formula & symmetry & method & result \\
\hline
orthorhombic Rb₂ZrSeS₂ & Cmcm & r2SCAN+rVV10 & DOS-weighted average of E − E_VBM over occupied S 3p states -1.99 eV \\
tetragonal RbTlSe₂ & I4/mcm & r2SCAN+rVV10 & DOS-weighted average of E − E_VBM over occupied Se 4p states -1.34 eV \\
BaCeAuSe3 & Cmcm & r2SCAN+rVV10 & DOS-weighted average of E − E_VBM over occupied Au 5d states -4.51 eV; selenium 4p occupation number per atom 4.8; DOS-weighted average of E − E_VBM over occupied Se 4p states -3.15 eV \\
tetragonal CaIn₂Te₄ & I4/m & r2SCAN+rVV10 & DOS-weighted average of E − E_VBM over occupied Te 5p states -1.62 eV \\
rhombohedral TlAg₂MoCl₆ & R3̄ & r2SCAN+U+rVV10 & DOS-weighted average of E − E_VBM over occupied Mo 4d states -2.99 eV; chlorine 3p occupation number per atom 5.5; DOS-weighted average of E − E_VBM over occupied Cl 3p states -2.84 eV \\
triclinic CeAg₂CuCl₈ & P1̄ & r2SCAN+U+rVV10 & DOS-weighted average of E − E_VBM over occupied Cu 3d states -3.56 eV; chlorine 3p occupation number per atom 5.4; DOS-weighted average of E − E_VBM over occupied Cl 3p states -2.67 eV \\
monoclinic PbHgGa₂I₈ & C2/m & r2SCAN+rVV10 & DOS-weighted average of E − E_VBM over occupied Ga 4s states -7.22 eV; gallium 4p occupation number per atom 1.8; iodine 5p occupation number per atom 5.2; DOS-weighted average of E − E_VBM over occupied I 5p states -1.87 eV \\
monoclinic RbInS₂ & C2/c & r2SCAN+rVV10 & DOS-weighted average of E − E_VBM over occupied S 3p states -1.29 eV \\
monoclinic PuVCl₅ & P2₁/m & r2SCAN+U+rVV10 & DOS-weighted average of E − E_VBM over occupied Cl 3p states -3.81 eV \\
PbPdCl4 & I-4m2 & r2SCAN+rVV10 & DOS-weighted average of E − E_VBM over occupied Cl 3p states -2.57 eV \\
HgGeS3 & P-1 & r2SCAN+rVV10 & DOS-weighted average of E − E_VBM over occupied S 3p states -2.39 eV \\
BaYAuTe3 & Cmcm & r2SCAN+rVV10 & DOS-weighted average of E − E_VBM over occupied Te 5s states -11.20 eV; tellurium 5p occupation number per atom 4.8; DOS-weighted average of E − E_VBM over occupied Te 5p states -2.68 eV \\
orthorhombic BaBi₂Te₄ & Cmcm & r2SCAN+rVV10 & DOS-weighted average of E − E_VBM over occupied Te 5s states -10.18 eV; tellurium 5p occupation number per atom 4.7; DOS-weighted average of E − E_VBM over occupied Te 5p states -1.64 eV \\
hexagonal Cs₃In₂Br₉ & P6₃/mmc & r2SCAN+rVV10 & DOS-weighted average of E − E_VBM over occupied Br 4p states -1.21 eV \\
cubic ordered InAs₀.₈₇₅P₀.₁₂₅ & F4̄3m & r2SCAN+rVV10 & DOS-weighted average of E − E_VBM over occupied As 4p states -2.55 eV; phosphorus 3p occupation number per atom 3.8; DOS-weighted average of E − E_VBM over occupied P 3p states -2.83 eV \\
rhombohedral BiAuSeS & R3m & r2SCAN+rVV10 & DOS-weighted average of E − E_VBM over occupied Se 4p states -2.58 eV; sulfur 3p occupation number per atom 4.7; DOS-weighted average of E − E_VBM over occupied S 3p states -2.96 eV \\